crystal & space group & system & functional & remark & result \\
\hline
Rh2Lu2Sb & Immm & - & LDA & - & density of states within about 0.2 eV of the Fermi energy 0.435 states/eV per atom \\
AlAuNb & P-6m2 & - & WC & - & density of states within about 0.2 eV of the Fermi energy 0.642 states/eV per atom; mean magnitude of the group velocity on the Fermi surface 2.855 10⁵ m/s; E − E(P63/mmc) 36.35 meV per atom \\
CrB-type YGe & Cmcm & strained +3.6% in shear between [010] and [100] & PBEsol & - & density of states within about 0.2 eV of the Fermi energy 0.498 states/eV per atom; mean magnitude of the group velocity on the Fermi surface 4.589 10⁵ m/s; strain-induced change in total energy 4.827 meV per atom; stress in shear 1.938 GPa \\
Ru2YAsSi & I4mm & - & AM05 & - & density of states within about 0.2 eV of the Fermi energy 0.351 states/eV per atom \\
Al4RhRu3 & Pmmm & - & BLYP & - & density of states within about 0.2 eV of the Fermi energy 0.652 states/eV per atom \\
ordered Sn0.375Si0.125Ge0.5 & Cm & at 1.5 GPa & PBEsol & - & density of states within about 0.2 eV of the Fermi energy 0.118 states/eV per atom \\
YSc2In3 & P4/mmm & - & HISS & - & density of states within about 0.2 eV of the Fermi energy 0.474 states/eV per atom \\
Mo2V & Cmcm & - & AM05 & - & density of states within about 0.2 eV of the Fermi energy 0.571 states/eV per atom \\
CuBaSi2 & R-3m & - & LDA & - & density of states within about 0.2 eV of the Fermi energy 0.349 states/eV per atom \\
ordered GeS1.5Te0.5 & P3m1 & - & rVV10 & - & density of states within about 0.2 eV of the Fermi energy 0.371 states/eV per atom \\
BaAgGa3 & I4mm & +2.4% biaxial strain in the (001) plane & HSE06 & doubtful & density of states within about 0.2 eV of the Fermi energy 0.390 states/eV per atom; strain-induced change in total energy 4.688 meV per atom \\
NiIrCoAl & Pmmm & - & HISS & doubtful: it relaxed to a cell whose proportions differ from the given one's by over 8% & density of states within about 0.2 eV of the Fermi energy 0.252 states/eV per atom; spin polarization near the Fermi level -25.30 %; VRH shear modulus G 56.52 GPa; Hill-averaged Young's modulus 153.4 GPa; maximum spin magnetic moment on a single atom 2.097 Bohr magnetons; Poisson's ratio (Voigt–Reuss–Hill average) 0.357 \\
RhSc4Mg3 & P4/mmm & - & LDA & - & density of states within about 0.2 eV of the Fermi energy 1.033 states/eV per atom; maximum spin magnetic moment on a single atom 0.000 Bohr magnetons \\
AlAu5Mg & P4/mmm & - & OFR2 & - & density of states within about 0.2 eV of the Fermi energy 0.288 states/eV per atom \\
GaTa4SiN2 & P-6m2 & keeping the V4GaSiN2 lattice & r2SCAN & - & density of states within about 0.2 eV of the Fermi energy 0.372 states/eV per atom \\
ZnAg2SiS2Te2 & Fmm2 & - & vdW-DF-cx & - & density of states within about 0.2 eV of the Fermi energy 0.049 states/eV per atom \\
Pt2Ti & I4/mmm & keeping the HfPt2 lattice & r2SCAN & - & density of states within about 0.2 eV of the Fermi energy 0.696 states/eV per atom; mean magnitude of the group velocity on the Fermi surface 2.975 10⁵ m/s; orientationally averaged unscreened plasma frequency 4.025 eV; Drude plasma frequency for light polarized in the basal plane 4.332 eV; Drude plasma energy ħω_p along the c axis 3.329 eV; orientation-averaged ρλ product 14.00 10⁻¹⁶ Ω m² \\
AlTa8 & I4/mmm & -0.5% biaxial strain parallel to (001) & LDA & - & density of states within about 0.2 eV of the Fermi energy 1.056 states/eV per atom \\
TaLaC2 & R-3m & - & HSE12 & - & density of states within about 0.2 eV of the Fermi energy 0.158 states/eV per atom; mean magnitude of the group velocity on the Fermi surface 5.867 10⁵ m/s \\
MoNbV2 & P4/mmm & keeping the V2NbFe lattice & LDA & - & density of states within about 0.2 eV of the Fermi energy 1.214 states/eV per atom; mean magnitude of the group velocity on the Fermi surface 4.285 10⁵ m/s \\
Ir2LaB2N & I4/mmm & uniaxial [001] strain of +1.6%, laterally clamped & HSE06 & - & density of states within about 0.2 eV of the Fermi energy 0.101 states/eV per atom; strain-induced change in total energy 3.556 meV per atom; uniaxial stress (tension positive) 5.740 GPa \\
Au6PdZn & I4/mmm & keeping the CdPdAu6 lattice & MS0 & doubtful & density of states within about 0.2 eV of the Fermi energy 0.331 states/eV per atom \\
VTiSi & P4/nmm & uniaxially strained by -2% along [100] & HSE06 & - & density of states within about 0.2 eV of the Fermi energy 0.395 states/eV per atom; strain-induced change in total energy -1.732 meV per atom; uniaxial stress (tension positive) 1.208 GPa \\
B2 MgAu & Pm-3m & +1.5% biaxial strain parallel to (001) & HSE06 & - & density of states within about 0.2 eV of the Fermi energy 0.249 states/eV per atom; mean magnitude of the group velocity on the Fermi surface 15.37 10⁵ m/s \\